DFT-r2SCAN run on NbNiAs (P-62m) finished: V/N = 14 Å³ per atom
HISS+SOC run on Ba8P4SO (C2/m) (remark: doubtful: the cell and its end members may not have kept one structure) finished: mixing energy relative to Ba₄P₂O and Ba₄P₂S in the Cmce structure = 8.309 meV/atom
SevenNet-0 (machine-learned potential) run on tetragonal Zr₂CuH₂ (No. 139) finished: formation energy from the elements = -0.4 eV/atom
MACE-MPA-0 (machine-learned potential) run on rhombohedral K₂H₆SiO₆ (No. 148) (remark: without LO-TO splitting) finished: highest Γ-point phonon frequency = 3507 cm⁻¹
DFT-PBEsol run on tetragonal LuSi₂TaO₈ (No. 82) finished: polarization-averaged long-wavelength refractive index = 2.144, extraordinary minus ordinary refractive index = -0.039
DFT-PBEsol run on trigonal HgSnSeTe (No. 156), at the lattice parameters of HgZnSeTe finished: electronic density of states near the Fermi level (within about 0.4 eV) = 0.228 states/eV per atom
DFT-PBEsol run on tetragonal AgCuCdGeS₄ (No. 82) finished: hole conductivity effective mass (directional harmonic mean) = 0.196 m_0, modulus of rigidity (Hill average) = 22.98 GPa, Young's modulus (Voigt–Reuss–Hill average) = 62.42 GPa, elastic stiffness c11 = 94.51 GPa, elastic stiffness c12 = 66.83 GPa, elastic stiffness c13 = 62.89 GPa
AM05 run on cubic MgIrAgIn (No. 216) finished: formation energy from the elements = -0.2 eV/atom
PET-MAD-S 1.6 (machine-learned potential) run on hexagonal SrLi₂Al₃ (No. 191) (remark: without LO-TO splitting) finished: highest Γ-point phonon frequency = 424 cm⁻¹
DFT-r2SCAN run on RbLiTeF6 (P312) finished: lowest q = 0 optical phonon frequency ν_opt (minus sign if imaginary) = -126.8 cm⁻¹, average high-frequency dielectric constant = 2.157, polarization-averaged long-wavelength refractive index = 1.469, extraordinary minus ordinary refractive index = -0.044
DFT-PBEsol run on monoclinic LuScHf₂Ge₈ (No. 8) finished: electronic density of states near the Fermi level (within about 0.4 eV) = 0.292 states/eV per atom, modulus of rigidity (Hill average) = 73.02 GPa, Young's modulus (Voigt–Reuss–Hill average) = 177.1 GPa, highest Gamma-point phonon wavenumber of the calculated cell = 264.3 cm⁻¹, mixing energy relative to ScHfGe₄ and LuHfGe₄ in the Amm2 structure = 2.710 meV/atom, ν_VRH = 0.213
DFT-PBEsol run on monoclinic SnGeSi₂O₈ (No. 10) finished: bulk modulus B0 = 251 GPa
DFT-r2SCAN run on tetragonal AgCuZnSiSe₄ (No. 82), +1% equibiaxial strain in (100), other strain components zero (remark: without LO-TO splitting) finished: highest Γ-point phonon frequency = 392 cm⁻¹
DFT-HSE06 run on cubic NbMo₂ (No. 227) (remark: doubtful: it includes the strain energy of another functional's geometry) finished: formation energy from the elements = 0.1 eV/atom
DFT-HSE06 run on hexagonal ZrPtIn (No. 194) finished: electronic density of states near the Fermi level (within about 0.2 eV) = 0.343 states/eV per atom
DFT (LDA) run on orthorhombic Ba₆Cu₂AuBi₃ (No. 71) (remark: doubtful: it includes the strain energy of another functional's geometry) finished: formation energy from the elements = -0.6 eV/atom
DFT-PBEsol run on tetragonal CaLu₂Au₃ (No. 123) finished: electron-phonon resistivity at 300 K = 17 micro-ohm cm
HSE12s+SOC run on CaLaPd2As2 (P-3m1), +1.2% uniaxial strain along [11-20] finished: electronic density of states near the Fermi level (within about 0.2 eV) = 0.219 states/eV per atom, E_strain = 1.051 meV/atom, uniaxial tensile stress (negative in compression) = 1.288 GPa
GW (G0W0 from r²SCAN) run on AlGeO3 (P-31m), at 5 GPa finished: calculated bandgap energy = 6.7 eV
HISS run on RhCu3 (Pmm2) (remark: doubtful) finished: mean Fermi velocity ⟨vF⟩ = 4.962 10⁵ m/s
HISS+SOC run on SrCaSe6 (P-4), on the lattice of SrCaS6 finished: calculated bandgap energy = 2.0 eV
PET-OMAD-S (machine-learned potential) run on NaLaRuH6 (F-43m) finished: modulus of rigidity (Hill average) = 26.01 GPa, Young's modulus (Voigt–Reuss–Hill average) = 67.49 GPa, elastic stiffness c11 = 93.68 GPa, elastic stiffness c12 = 36.42 GPa, elastic stiffness c44 = 24.40 GPa, ν_VRH = 0.297
TASK run on cubic Na₂LiSb (No. 216) finished: hole conductivity effective mass (directional harmonic mean) = 0.417 m_0
DFT-HSE06 run on SrMgZn2Ge2 (P-3m1), -2.4% biaxial strain in the (0001) plane, other dimensions held finished: lowest q = 0 optical phonon frequency ν_opt (minus sign if imaginary) = 55.94 cm⁻¹